Calculated properties

HSE06 gives rhombohedral CaZrSb$_{2}$ (R3m, #160) a calculated band gap of 0.00 eV.
HSE06 predicts that orthorhombic KHO (Cmc2$_{1}$, #36) has a calculated band gap of 5.60 eV.
PBEsol gives tetragonal ordered BaSe$_{0.5}$Te$_{0.5}$ (P4/mmm, #123) a calculated band gap of 1.54 eV.
LDA gives SrPb5Se6 (C2/m) (at 1.5 GPa) a calculated band gap of 0.77 eV.
GFN1-xTB (tight binding) predicts that tetragonal GeSi$_{5}$C$_{6}$ (P$\bar{4}$m2, #115) (lattice parameters set to SnSi$_{5}$C$_{6}$ values) has a calculated band gap of 1.99 eV.
SOGGA gives cubic NaCdP (F$\bar{4}$3m, #216) (lattice parameters set to NaCdAs values) a calculated band gap of 0.00 eV.
HSE06 predicts that cubic Nb$_{6}$InSn (Pm$\bar{3}$, #200) (uniaxial strain ∥ [001]: +2%) has a calculated band gap of 0.00 eV.
Experiment gives Mg0.5Zn0.5O (alloy) a band gap of 4.5 eV (film). r²SCAN0 predicts that trigonal ordered Mg$_{0.5}$Zn$_{0.5}$O (P3m1, #156) has a calculated band gap of 4.57 eV.
optB86b-vdW predicts that monoclinic SbGa$_{3}$Se$_{4}$TeS (Cm, #8) has a calculated band gap of 0.69 eV.
DD-r²SCANH+SOC gives rhombohedral CdSiCl$_{6}$ (R$\bar{3}$, #148) a calculated band gap of 4.87 eV.
LDA predicts that GaAl2As3 (C222) has a calculated band gap of 1.30 eV.
PBEsol predicts that hexagonal Zr$_{2}$ZnC (P6$_{3}$/mmc, #194) has a calculated band gap of 0.00 eV.